First-principles data

| compound | symmetry | system | method | remark | result |
|---|---|---|---|---|---|
| W | - | In_W center | r2SCAN | the same calculation in PBEsol missed its lab check | relaxation volume 3.5 Å³; slope of the formation energy with tensile biaxial strain in the (110) plane -84 meV/%; slope of the formation energy with tensile strain under uniaxial stress along [100] -33 meV/% |
| Rb3Cu8Se6 | C2/m | r2SCAN structure, axes b < c < a | PBEsol + Boltzmann transport with a constant mean free path | the same calculation in r2SCAN missed its lab check; so anisotropic that a polycrystal's value can lie far from the mean | ordinary weak-field Hall coefficient at 295 K (negative if electron-like) (averaged over directions) 8.08 ×10⁻¹⁰ m³/C |
| Si₂N₂O in non-crystalline form | - | reaction Si-O + HCl → Si-Cl + H-O of one molecule with one Si-O bond, site selected as typical, Si–O distance 1.6 Å, first shell of 3 O and 1 N for the attacked Si and 2 Si for the leaving O, Si–O–Si = 145° | PBE0-D3(BJ) on r²SCAN+rVV10 geometries | barely checked against measurements; a learned potential made the glass; other bonds change too; probably about 0.2 eV too low, to judge by coupled cluster on molecules; the attacked bond doesn't fully break | transition-state energy (relative to the free gas and the empty glass) 3.02 eV; activation barrier (from the molecule's lowest state beside the bond) 1.21 eV |
| the aqueous cleavage of the Ge-O bond of GeCl(OH)2-OGeH3 (a cluster model of GeO2) by HCl | - | 3 further explicit waters, etchant at 1 mol/L, its parts already together, associative path | r²SCAN-D4/SMD//B3LYP-D4 | this method missed its lab check; in ωB97M-V/SMD it lies below a neighboring minimum, so is no barrier from that side | Gibbs energy of the second transition state relative to the separated reactants (H transfer, 25 °C) 17.8 kJ/mol |
| CuAu-ordered GaAlAs2 | P-4m2 | C on Ga's site, an ordered alloy, with the pure elements as reservoirs | rev-vdW-DF2 with HSE06 band edges | not checked against measurements | formation energy with Fermi level in mid gap 4.32 eV; most stable charge with Fermi level in mid gap 1 e |
| otherwise H-covered Ge(001)-2×1, with its top layer of Si | - | band of the Si-H stretch of SiH bonded to Cl and two Ge (one mode per cell) at the reacting site before the step Cl* + H* → HCl(g) (with both atoms from the first of two neighbouring top atoms that aren't dimerised (SiH-Cl and SiH-H); each site atom also has an outer H), 2.6 nm² surface cell | r²SCAN+rVV10 | - | harmonic wavenumber 2145 cm-1; anharmonic wavenumber (Morse estimate) 2064 cm-1; harmonic wavenumber with D in place of H 1542 cm-1 |
| single gas-phase pair of neutral Zr and Nb atoms | - | lowest-energy electronic solution found, vs. two non-interacting atoms | scalar-relativistic LDA | not checked against measurements | interaction energy (0.7 Å apart) 797.7 eV; interaction energy (0.8 Å apart) 491.9 eV; interaction energy (0.9 Å apart) 302.6 eV; interaction energy (1 Å apart) 185.9 eV; interaction energy (1.1 Å apart) 113.2 eV; interaction energy (1.2 Å apart) 68.36 eV |
| α-cristobalite SiO2(101) with 4.9 single silanols per nm² | - | reaction O-H* + VOCl3 → O-VOCl2* + HCl (first ligand exchange), 1.63 nm² cell | rev-vdW-DF2//r²SCAN+rVV10 | r2SCAN+rVV10 missed its lab check on barriers | activation barrier (from the adsorbed state) 0.52 eV; transition-state energy (relative to the separated reactants) 0.15 eV; reverse barrier (from the adsorbed products) 0.57 eV; overall barrier (largest rise from any state to a later one, desorption included) 0.52 eV |
| amorphous 5:1:3 indium-gallium-zinc oxide | - | O atom (bonded to 2 In and 2 Zn; 2.39 Å from the defect) at interstitial H (charge -1; as H on metal; nearest metals In at 1.8 Å, In at 2.1 Å, Zn at 2.3 Å, In at 3.2 Å and In at 3.3 Å) | LAK on r²SCAN geometries | such values missed their lab check; a learned potential made the glass; usually not the lowest form at this charge; includes a lasting rearrangement of the glass | quadrupole coupling C_Q of ¹⁷O 1.93 MHz |
| amorphous silicon oxycarbide with 9% C and no H (modelled as Si42C10O64) | - | one Kr atom, at one cell's lowest site, centred 3.49 Å from the nearest atom of the undisturbed glass, closest contact Kr to O 3.49 Å | r²SCAN+rVV10 | not checked against measurements; the glass is a bond-switching model | solution energy (from the free gas, negative if bound) -0.33 eV; zero-point correction to the solution energy 0.01 eV |
| free-standing (011) slab of monoclinic (P21/c) ZrO₂ with 8 cation layers | - | H₂O coverage of 5 per 38 Å² on each side | one-shot HSE06 on r²SCAN+rVV10 orbitals and geometries | not checked against measurements; some molecules are loosely bound and turn easily; sensitive to the arrangement of H; the k-mesh can miss a band edge | electron affinity (from the bulk band edge, mean of both faces) 1.27 eV |
| amorphous ZrO2 between TiN(001) electrodes with 5.2 more O per nm² | - | Zr atom (bonded to 7 O at 2.06 to 2.34 Å and 1 N at 2.64 Å; 2.5 Å into the amorphous ZrO2 from the electrode's outer plane) in a stack | PBEsol ΔSCF on r²SCAN geometries | atoms' shifts narrowly missed their lab check; one small model of the interface; the oxide's binding energies are probably too high | difference of the Zr 3d binding energy from that of gaseous ZrF4 (the solid's counted from the Fermi level, and the gas's from the vacuum level) -9.28 eV |
| gas-phase reaction MoCl5 + SiH(OSiH3)3 → Mo(Si(OSiH3)3)Cl4 + HCl | - | second reactant: a molecular model of a hydride; surface modeled: silica | transition-state theory with Eckart tunneling on r²SCAN-D4//ωB97X-D3(BJ) | not checked against measurements; another of the model's groups binds in the highest saddle, which may lie too low | log10 of the rate constant in cm³ molecule⁻¹ s⁻¹ (100 °C, high-pressure limit) -25.6; log10 of the rate constant in cm³ molecule⁻¹ s⁻¹ (200 °C, high-pressure limit) -23.6; log10 of the rate constant in cm³ molecule⁻¹ s⁻¹ (300 °C, high-pressure limit) -22.2; log10 of the rate constant in cm³ molecule⁻¹ s⁻¹ (400 °C, high-pressure limit) -21.2 |
| am-InGaZnO₄ | - | Ga atom (bonded to 4 O; 3.47 Å from the defect) at an O vacancy holding two H (charge 0; as two H on metals; the missing O was bonded to 3 In and 1 Ga; nearest metals Ga at 1.7 Å, In at 2.1 Å, In at 2.3 Å, In at 2.6 Å and Zn at 3.4 Å) | r2SCAN | not checked against measurements; a learned potential made the glass; with the core hole its sign may differ | initial-state Ga 1s binding-energy shift (relative to its element's mean in the defect-free film) 0.17 eV; initial-state Ga 1s binding-energy shift (relative to the same atom without the defect) 0.12 eV |
| step c-[C(CH₃)(SiCl₂)CHCHCHCH](ad) → c-[C(CH₃)(SiCl)CHCHCHCH](ad) + Cl(ad) on the Si-terminated (011) facet of PtSi (b < a < c) | - | - | harmonic transition-state theory on r²SCAN+rVV10//rev-vdW-DF2 | the same calculation in rev-vdW-DF2 missed its lab check on barriers; the surface itself rearranges | log10 of the backward rate constant in s⁻¹ (300 °C, per site at unit coverages) 7.0 |
| gaseous BrF3 | - | name: bromine trifluoride | ωB97X-D3(BJ) | - | harmonic wavenumber (mode 1 of 6 in ascending order) 252 cm-1; harmonic wavenumber (mode 2 of 6 in ascending order) 259 cm-1; harmonic wavenumber (mode 3 of 6 in ascending order) 375 cm-1; harmonic wavenumber (mode 4 of 6 in ascending order) 577 cm-1; harmonic wavenumber (mode 5 of 6 in ascending order) 630 cm-1; harmonic wavenumber (mode 6 of 6 in ascending order) 719 cm-1 |
| pristine Ru(0001) against a methylated amorphous SiO₂ model of SiOCH bearing 2.8 Si-CH₃ and 1.4 OH groups per nm² | - | initial uptake of bis(ethylcyclopentadienyl)ruthenium after the inhibitor pentanenitrile (100 Pa; a layer with a one-molecule gap in each cell wherever it stays), p_precursor = 10 Pa | transition-state theory on rev-vdW-DF2//r²SCAN+rVV10 (no better than guessing on published processes) | this method missed its lab check on sticking probabilities; first steps on ideal surfaces, not a film's selectivity; one patch of a glass that a learned potential made; the limits are for a further step that takes 1 s or no time; the slab may have a lower form; this approach missed its lab check on selectivity; uptake on Ru(0001) is rough; uptake on SiOCH may be too high | lower limit of log10 of the uptake rate on Ru(0001) over that on SiOCH (150 °C) 14.9; upper limit of log10 of the uptake rate on Ru(0001) over that on SiOCH (150 °C) 17.9 |
| 4H-SiC | - | Au_Si center, 4H, Si(h) site, neutral charge state, 3 unpaired electrons, defect concentration 1×10²⁰ cm⁻³, T = 300 K, RTA | HSE06 (partly with r²SCAN force constants) + T-matrix and Boltzmann transport | the same calculation in r2SCAN missed its lab check; leaves out scattering by the defect's spin or reorientation; from a small supercell, whose images affect the defect strongly | phonon frequency (below which 50% of the heat is carried) 6.1 THz; phonon mean free path (below which 50% of the heat is carried) 110 nm |
| gaseous nBu | - | name: butyl radical | binary-encounter-Bethe (BEB) theory on Hartree-Fock orbitals with an ωB97M-V threshold | not checked against measurements | electron energy at the peak of the ionization cross section 74 eV |
| one Ta atom on free-standing monolayer 1H-TaS2 with one S vacancy in the upper face | - | at the transition state for passing through | rev-vdW-DF2 | - | height above the sheet's mid-plane -0.40 Å; Bader charge of Ta 1.38 e; Hirshfeld moment of Ta 0.00 μB; net spin moment 0 μB; shortest Ta-S distance 2.38 Å; shortest Ta-Ta distance 2.72 Å |
| cubic C | Fd3̄m, cubic | under uniaxial compression along [110], all other stress components relaxed | HSE06 on r²SCAN geometries | on a coarse k-mesh that may miss the band edges | band gap (at r2SCAN's highest stress) 0.00 eV |
| SiHF₃ on the Mo/Si-terminated (110) surface of tetragonal MoSi₂ | - | - | rev-vdW-DF2 | this method missed its lab check | adsorption energy (negative if bound) -1.10 eV; formation energy (against HF(g), SiH4(g) and H2(g)) -5.01 eV |
| gas-phase reaction HfCp2(NEtMe)2 → HfCp2(NEtMe) + NEtMe | - | - | a collision-limit estimate on r²SCAN-D4//PBE0-D3(BJ) | not checked against measurements | log10 of an upper bound on the high-pressure rate constant in s⁻¹ (200 °C) -10.3; log10 of an upper bound on the high-pressure rate constant in s⁻¹ (300 °C) -4.9; log10 of an upper bound on the high-pressure rate constant in s⁻¹ (400 °C) -1.1 |
| first transition state in the aqueous oxidation of the Si-Ge bond of SiH2(OH)-Ge(GeH3)3 (a cluster model of SiGe) by HO2⁻ | - | 3 further explicit waters, etchant at 1 mol/L, multistep oxidation; at this point: Si-O forms | ωB97M-V/SMD//B3LYP-D4 | - | Si-Ge Wiberg bond order (bond to the leaving group) 0.90; intrinsic atomic orbital charge on the central Si 0.95 e; intrinsic atomic orbital charge on the leaving Ge -0.18 e; Si-O Wiberg bond order (forming bond) 0.19 |
| LuTl3 | Pm-3m | r2SCAN structure | r²SCAN+SOC + Boltzmann transport with a constant mean free path | the same calculation in r2SCAN missed its lab check | ordinary weak-field Hall coefficient at 295 K (negative if electron-like) -0.121 ×10⁻¹⁰ m³/C |
| β-Si₃N₄ | P6₃/m, hexagonal | P_Si–Hᵢ center, M_tot = 1 μ_B at q = -1, M_tot = 0 μ_B at q = -2 | r2SCAN | it has rearranged away from the named sites; one charge is never the lowest (negative U); from an extrapolated curve; such barriers missed their lab check, and real ones can be far lower | classical capture barrier from the configuration-coordinate curves (hole capture at charge -2) 1.85 eV |
| Si–O bond cleavage in Si(OH)₃-OSn(OH)₃ (tin silicate cluster model) by OH⁻ in aqueous solution | - | 3 additional explicit H₂O, etchant at 1 mol L⁻¹, associative reaction path | LC-ωPBE-D3(BJ)/SMD//B3LYP-D4 | this method missed its lab check; the change with temperature is unreliable; the metal has fewer neighbors than in many solids, so may react far more easily than its film; the metal may hold too few waters; forms with a further bridge, which can be much lower, were left out | log10 of the Eyring rate per bond in s⁻¹ (80 °C, 1 mol/L of etchant) -0.8 |
| the gas-phase dissociation Ru(dmbd)(CO) → Ru(dmbd) + CO | - | dmbd: 2,3-dimethylbutadiene | ωB97M-V//ωB97X-D3(BJ) | not checked against measurements; far from the other functionals | bond dissociation energy at 0 K 2.07 eV |
| perovskite-type CaTiO₃ with 1 Ti atom and 2 O atoms removed from a cell of 8 formula units | - | most stable configuration found, fully relaxed, P1 symmetry, pseudocubic a ≤ b ≤ c, clamped single-domain values at 0 K | LDA | the same calculation in r2SCAN+rVV10 missed its lab check; the cell is polar, so this may be a frozen ferroelectric's response; r2SCAN+rVV10 overestimates undoped CaTiO3's permittivity | lowest principal static permittivity 53.3; middle principal static permittivity 58.5; highest principal static permittivity 63.3 |
| the reaction Mo((CH3)3CN)(N(CH3)2)* → Mo(N(CH3)2)* + (CH3)3CN* on Mo(321) | - | - | rev-vdW-DF2 | - | Mo-N distance in the transition state (breaking bond) 2.60 Å; magnitude of the transition state's imaginary frequency (rigid slab) 97 cm-1; net Bader charge on the adsorbate in the transition state -1.05 e; zero-point correction to the forward barrier 0.00 eV |
| bare WC(0001), ending in W | - | tetrakis(dimethylamido)hafnium adsorbed, 0.88 nm² cell | r²SCAN+rVV10 | - | shortest distance from the molecule's N to the surface's W 2.34 Å; elongation of the molecule's most stretched Hf-N bond on adsorption 5 %; net Bader charge of the adsorbed molecule -0.39 e |
| solid Y(C2H12B2N)3(thf) (C2H12B2N has SMILES [BH3-][N+]([BH3-])(C)C) | - | molecular crystal, space group Pca21, 8 formula units per primitive cell | r²SCAN-D4//rev-vdW-DF2 | the same calculation in rev-vdW-DF2 missed its lab check on differences between like compounds | static sublimation energy (no vibrations) 115.6 kJ/mol; sublimation enthalpy at 298 K (estimated as the static energy minus 2RT) 110.6 kJ/mol; D4 dispersion part of the static sublimation energy 78.5 kJ/mol |